{"compound": "Cs2PtSb2", "space_group": "Cmcm", "method": "r²SCAN", "mean electron effective mass [electron masses]": 0.58}
{"compound": "C2H4O2SSe", "space_group": "Pc", "system": "under 1.5 GPa pressure", "method": "HSE06+D3(BJ)", "mean electron effective mass [electron masses]": 0.92}